[DFT-PBEsol] RhCo (space group P-6m2): C12 = 167.0 GPa, C13 = 134.8 GPa, C33 = 439.2 GPa, C44 = 104.1 GPa, maximum local spin moment = 1.852 Bohr magnetons
[DFT-PBE] RuFe2Ni (space group P4/mmm): C12 = 186.5 GPa, C13 = 128.8 GPa, C33 = 127.3 GPa, C44 = 94.48 GPa, maximum local spin moment = 2.708 Bohr magnetons
[DFT-PBEsol] Fe2RhCo (space group Fm-3m): C12 = 192.4 GPa, C44 = 122.8 GPa, maximum local spin moment = 2.923 Bohr magnetons, polycrystalline Poisson's ratio ν (Hill average) = 0.339, longitudinal sound speed in the polycrystalline material = 5.913 km s⁻¹, polycrystalline transverse sound velocity = 2.918 km s⁻¹
[DFT-PBEsol] Mg8TeS3Se4 (space group #166): C12 = 36.27 GPa, C13 = 36.94 GPa, C33 = 125.3 GPa, C44 = 45.35 GPa, polycrystalline Poisson's ratio ν (Hill average) = 0.224, longitudinal sound speed in the polycrystalline material = 5.738 km s⁻¹
[DFT-PBEsol] MnFePdSi (space group F-43m): C12 = 183.9 GPa, C44 = 99.19 GPa, maximum local spin moment = 3.110 Bohr magnetons, polycrystalline Poisson's ratio ν (Hill average) = 0.350, longitudinal sound speed in the polycrystalline material = 6.074 km s⁻¹, polycrystalline transverse sound velocity = 2.916 km s⁻¹
[DFT-PBEsol] iron palladium (space group #194): C12 = 158.3 GPa, C13 = 125.1 GPa, C33 = 347.9 GPa, C44 = 64.74 GPa, maximum local spin moment = 2.857 Bohr magnetons, polycrystalline Poisson's ratio ν (Hill average) = 0.335 [observed: FePd (CuAuI type, P4/mmm): ordered moment = 2.85 μB (for Fe)]